[r2SCAN+rVV10] a free-standing (100) film of 8 cation layers cut from anatase (I41/amd) TiO2, 2×1 cell, with 4 H2O taken up on each face per 72 Å² cell (remark: not checked against measurements): out-of-plane distance between metal-ion layers 1 and 2, numbered from each free surface and averaged over the two = 1.832 Å, out-of-plane distance between metal-ion layers 2 and 3, numbered from each free surface and averaged over the two = 1.934 Å, out-of-plane distance between metal-ion layers 3 and 4, numbered from each free surface and averaged over the two = 1.864 Å, out-of-plane distance between metal-ion layers 4 and 5, numbered from each free surface and averaged over the two = 1.911 Å
[r2SCAN] In2O3 (amorphous), In atom (bonded to 6 O; 2.51 Å from the defect) at interstitial H (charge +1; as a hydroxyl; nearest metals In at 2.5 Å, In at 2.5 Å, In at 2.6 Å, In at 2.7 Å and In at 2.8 Å) (remark: such values missed their lab check, which had only other elements; a learned potential made the glass): quadrupole coupling constant C_Q of ¹¹⁵In = -230 MHz, ηQ = 0.72
[CCSD(T)//PBE0-D3(BJ)] gas-phase reaction IrCp(chd) + H2 → IrH(chd) + CpH, chd: 1,3-cyclohexadiene (remark: not checked against measurements; the saddle lies below the separated products; oxidative addition wasn't searched): ΔH‡ (298 K), one step, relative to separated reactants = 154.3 kJ mol⁻¹
[HSE06 (relaxed in HSE06)] an O vacancy in amorphous In-Ga-Zn oxide (In:Ga:Zn = 1:2:1), 171-atom sample no. 3, Fermi level at the conduction band minimum, against ½O2 (remark: a learned potential made the glass; not checked against measurements): min. E_f over sites (charge state 0) = 2.58 eV
[HSE06] zinc-blende SiGe in F-43m, silicon self-interstitial, an ordered alloy, charge -1, spin 1/2, about C1 symmetry, nucleus: Si with 3 Ge at 2.34 to 2.56 Å and 1 Si at 2.46 Å, part of the defect, 2.55 Å from the atom with the most spin (remark: the state is in doubt; probably depends on the cell's size; the isotropic part lacks core polarization): Si-29 contact hyperfine constant = -15.3 MHz, b(²⁹Si) (A∥ = a + 2b) = -19.0 MHz
[ωB97M-V//ωB97X-D3(BJ)] gas-phase abstraction pathway from HfCl4 + SiCl3 to HfCl3 + SiCl4: ratio of the Eckart tunneling-corrected to the uncorrected rate constant for the highest TS at 100 °C = 1, ratio of the Eckart tunneling-corrected to the uncorrected rate constant for the highest TS at 200 °C = 1, ratio of the Eckart tunneling-corrected to the uncorrected rate constant for the highest TS at 300 °C = 1, ratio of the Eckart tunneling-corrected to the uncorrected rate constant for the highest TS at 400 °C = 1
[r2SCAN-D4//ωB97X-D3(BJ)] reaction GeH3Br(g) + e⁻ → GeH3⁻(g) + Br(g) (remark: not checked against measurements): minimum energy thermochemically required for the reaction at 0 K = 1.90 eV
[RPBE//rev-vdW-DF2] the reaction H2O* + O* → 2 OH* on Cu(111) (remark: a lower minimum lies just before the saddle): activation energy Ea (reference: reactants adsorbed separately) = 0.08 eV
[transition-state theory on r2SCAN+rVV10] methylated amorphous SiO2 with 2.8 Si-CH3/nm² and 1.4 OH/nm² (model of SiOCH), reaction imidazole → N2C3H3* + H* (by N-H scission, opening one of the surface's Si-O bonds), A = 1.45 nm², P = 10 Pa (remark: this method missed its lab check on sticking probabilities; a lower path may exist; one patch of a glass that a learned potential made; the product can fall back, so it assumes a further step that takes 1 s; the slab may have a lower form; with estimated vibrations): log₁₀ of the net reaction rate per surface site (s⁻¹) at 150 °C, side reactions ignored = -24.3, log₁₀ of the net reaction rate per surface site (s⁻¹) at 250 °C, side reactions ignored = -22.2, log₁₀ of the net reaction rate per surface site (s⁻¹) at 350 °C, side reactions ignored = -20.8, log₁₀ of the net reaction rate per surface site (s⁻¹) at 450 °C, side reactions ignored = -19.8
[harmonic transition-state theory on RPBE//rev-vdW-DF2] dissociation of adsorbed CH2NH into adsorbed CH2N and H on Mo(110): base-10 logarithm of the forward reaction rate constant in s⁻¹ at 200 °C = 4.3, base-10 logarithm of the forward reaction rate constant in s⁻¹ at 300 °C = 5.9, base-10 logarithm of the forward reaction rate constant in s⁻¹ at 400 °C = 7.1, log₁₀(k_−1/s⁻¹), reverse step, per site with θ = 1 for each reacting adsorbate, T = 300 °C = -0.6, log10 of the probability of reaction per surface impingement from the gas at 300 °C = 0.0
[HSE06//r2SCAN+rVV10] diamond(100)(2×1) + 15.8 O/nm², adsorbed on the bare symmetric-dimer surface, reaction 1/2 O2(g) → O(surface), surface area of 1.01 nm² per cell (remark: r2SCAN+rVV10 missed its lab check on metals; a rebuilt layer, which a real surface needn't reach; r2SCAN+rVV10's magnetism here may be an artefact): mean ΔE_rxn from zero up to this coverage = -2.86 eV, mean reaction energy between 7.9 nm⁻² and this coverage = -2.98 eV
[r2SCAN-D4//ωB97X-D3(BJ)] Br-atom loss on electron ionization of gaseous AsOBr2 (products: AsOBr⁺ + Br + 2 e⁻) (remark: not checked against measurements): minimum energy thermochemically required for the reaction at 0 K = 11.43 eV
[scalar-relativistic MP2] pair of neutral Ar and Ni atoms in vacuum, lowest-energy electronic solution found, head-on encounter, energy as ECM (remark: not checked against measurements; less sure, as one determinant describes the pair poorly): closest-approach distance at 1 eV = 1.971 Å
[HSE06-D3//r2SCAN+rVV10] O2 adsorbed on single-layer WSe2 without a substrate, undissociated, 0.66 molecules/nm² (remark: not checked against measurements): E_slab+ads − E_slab − E_ads,free = -0.12 eV
[r2SCAN-D4//ωB97X-D3(BJ)] the reactant complex of the gas-phase abstraction Ir(EtCp)(chd) + H → Ir(cyclo[C(CH2CH2)CHCHCHCH])(chd) + H2, doublet; chd: 1,3-cyclohexadiene (remark: not checked against measurements): H − H(separated reactants) at 298 K = -3.8 kJ mol⁻¹
[rev-vdW-DF2] fragmentation of adsorbed SiH3CH3 into CH3 and SiH3 adspecies on Si-terminated t-WSi2(112): C-Si bond length in the transition state (breaking bond) = 2.21 Å, magnitude of the TS imaginary frequency with the slab atoms held fixed = 240 cm^-1, net Bader charge of the adsorbate at the transition state = -0.15 e, zero-point energy correction to the forward activation energy = -0.03 eV
[r2SCAN+rVV10] a free-standing (210) film of 9 cation layers cut from rock salt (Fm-3m) MgO, bare (remark: not checked against measurements): out-of-plane distance between metal-ion layers 1 and 2, numbered from each free surface and averaged over the two = 0.952 Å, out-of-plane distance between metal-ion layers 2 and 3, numbered from each free surface and averaged over the two = 0.730 Å, out-of-plane distance between metal-ion layers 3 and 4, numbered from each free surface and averaged over the two = 1.091 Å, out-of-plane distance between metal-ion layers 4 and 5, numbered from each free surface and averaged over the two = 0.902 Å
[TASK] dangling bond of Ge3≡Ge• type near the Ge(001)/GeO2 interface (model 2), Ge side of interface 2, d = 0.0 Å (remark: one site in one model; the same calculation in HSE06 failed its lab check on Si and SiC): disproportionation energy U_eff for 2 D^q → D^(q+1) + D^(q−1), q = 0 = 0.56 eV
[LAK on r2SCAN geometries] gallium zinc oxide (amorphous, 5 Ga per 1 Zn), O vacancy (charge +1; the missing O was bonded to 3 Ga; nearest metals Ga at 1.9 Å, Ga at 2.1 Å, Ga at 2.2 Å, Zn at 2.9 Å and Ga at 3.0 Å) (remark: not checked against measurements; a learned potential made the glass; it may ionize in a larger cell; this form is never the stable one in HSE06): standard deviation σ of the entire In, Ga and H hyperfine pattern in ESR = 76.7 mT, square root of the second central moment of the full EPR spectrum due to In, Ga and H hyperfine interactions without the nucleus contributing most = 13.6 mT, spin participation ratio (as a fraction of a cell of about 170 atoms) = 0.058
[PBE0-D3(BJ) on r2SCAN+rVV10 geometries] SiOₓ glass (x = 1.5, simulated as Si44O66), reaction Si-O + HF → Si-F + H-O of one molecule with one Si-O bond, attack at the Si of one SiO4 unit, 1.64 Å bond taken as typical, leaving O shared by 2 Si with a bridging angle of 124° (remark: barely checked against measurements; the glass is a bond-switching model; probably about 0.2 eV too low, to judge by coupled cluster on molecules; the highest of 2 saddles): transition-state energy relative to the gas-phase molecule and pristine glass = 1.22 eV, activation energy relative to the molecule's lowest-energy state next to the bond = 1.65 eV
[r2SCAN] amorphous Ga-Zn oxide (Ga:Zn = 1:5), Zn atom (bonded to 3 O; 3.66 Å from the defect) at an O vacancy holding one H (charge +1; as H on metal; the missing O was bonded to 4 Zn; nearest metals Zn at 1.8 Å, Zn at 1.9 Å, Zn at 1.9 Å, Zn at 2.7 Å and Ga at 3.8 Å) (remark: such values missed their lab check; a learned potential made the glass): zinc-67 quadrupolar coupling C_Q = 59.2 MHz, ηQ = 0.26
[TASK on r2SCAN+rVV10 geometries] short-circuited TiN(111)/Pca2_1-Hf0.5Zr0.5O2(001)/TiN(111) heterostructure with each electrode terminated by its Ti plane, thickness 8 cation planes, ordered alloy, NaCl-type TiN strained to the film, abrupt single-domain model, cubic fluorite as the polarization reference, top interface with 1/2 additional O per outermost cation, polarization down (away from the top) (remark: the same calculation in HSE06 missed its lab check; the film became distorted at an interface): electron Schottky barrier height with polarization pointing away from the interface = 0.81 eV, conduction-band offset from the electrode Fermi level (P toward the interface) = 0.63 eV, hole barrier Φh at the interface with negative bound polarization charge = 4.51 eV, EF − EV at the interface that the polarisation points towards = 4.69 eV
[r2SCAN] ZrAl in Cmcm, vacancy on the zirconium sublattice (remark: not checked against measurements; its lowest form is Al vacancy plus Al on Zr's site; uses lower magnetic states in which it wasn't relaxed): pressure derivative of the migration enthalpy, ∂Hm/∂p, for hops along c = 8.8 Å³, Vineyard prefactor of the jump rate, c-axis hop = 1.1 THz, absolute value of the imaginary vibrational frequency at the transition state for the jump along the c axis = 2.0 THz
[r2SCAN] polar Pca2₁ phase of HfO2 with 6.25 cat.% Ce, (001)-oriented film, ε = +3% (biaxial), one Hf30Ce2O64 special quasirandom structure, monodomain, x1 along the long cell axis, x3 along P referenced to fluorite (remark: not checked against measurements): stiffness matrix element C44 = 82 GPa, stiffness matrix element C55 = 23 GPa, stiffness matrix element C66 = 78 GPa
[rev-vdW-DF2] Ru(cyclo[CH2CHCHCHCHCH])/Ru(10-15) (remark: this method missed its lab check): reaction energy of formation from solid ruthenium, gaseous CH4 and gaseous H2 = 4.12 eV
[RPBE//rev-vdW-DF2] hafnium trichloride (HfCl3) in P6_3/mcm (remark: not checked against measurements; has imaginary modes; open d shells are described poorly without a U): enthalpy of formation at 298 K from solid Hf and Cl2 gas at 1 bar (harmonic approximation) = -1.591 eV/atom
[RPBE//rev-vdW-DF2] surface-bound O2 on silicon-terminated C54-TiSi2(111) (remark: the same calculation in rev-vdW-DF2 missed its lab check on binding energies; some starts fell apart, so it may be short-lived): free energy of adsorption with harmonic vibrational contributions at 200 °C and 10 Pa = -0.62 eV, free energy of adsorption with harmonic vibrational contributions at 300 °C and 10 Pa = -0.38 eV, free energy of adsorption with harmonic vibrational contributions at 400 °C and 10 Pa = -0.14 eV
[HISS] an O vacancy in amorphous In-Ga-Zn oxide (In:Ga:Zn = 1:1:4), 156-atom sample no. 3 (remark: a learned potential made the glass; not checked against measurements; the highest saddle's energy is only estimated): percolation threshold energy for long-range hopping above the most stable site, charge state +2 = 1.71 eV
[HSE06+rVV10 on r2SCAN+rVV10 geometries] one Bi atom on free-standing monolayer 1H-WS2 with two neighbouring empty S columns (remark: the same calculation in r2SCAN+rVV10 missed its lab check): ETS (through-sheet penetration, free atom = 0) = 0.92 eV, transition-state energy of through-layer migration, adatom on the pristine layer as reference = 1.23 eV
[HSE06 + Boltzmann transport with a constant mean free path] CaAg2Ge2 in I4/mmm, structure optimized with r2SCAN (remark: the same calculation in r2SCAN missed its lab check; the mean Hall coefficient's sign depends on the scattering that is assumed): normal Hall coefficient at 295 K (low field along a, negative for n-type conduction) = 0.379 ×10⁻¹⁰ m³/C, 295 K low-field ordinary Hall coefficient (B along c, electrons negative, holes positive) = 0.020 ×10⁻¹⁰ m³/C, direction-averaged ordinary low-field Hall coefficient RH at 295 K (negative for electrons) = 0.259 ×10⁻¹⁰ m³/C
[r2SCAN] HZO (HfZrO4) in Pc, carbon dopant on an oxygen site complexed with a nitrogen dopant on an oxygen site, polar orthorhombic phase, alternating Hf and Zr (001) planes, +1 charge state, 4-fold coordinated O site, C1 symmetry: length of the defect's C-N bond = 1.313 Å, net integrated spin magnetization = 0 Bohr magnetons
[HSE06-D3(BJ)//r2SCAN+rVV10] F/NH-terminated amorphous Si3N4 (4.3 F nm⁻², 4.3 NH nm⁻²), reaction N-H* + HfCp(NMe2)3 → N-Hf(C5H5)(NMe2)2* + HNMe2 (HfCp(NMe2)3 = (cyclopentadienyl)tris(dimethylamido)hafnium), A = 1.16 nm² per cell (remark: r2SCAN+rVV10 missed its lab check on barriers; crowded by its periodic images; its edge-sharing tetrahedra may be unusually reactive; one patch of a glass that a learned potential made; other bonds change too; the adsorbed molecule has a nearly broken bond; the slab has a lower form): transition-state energy relative to the adsorbed state = 0.64 eV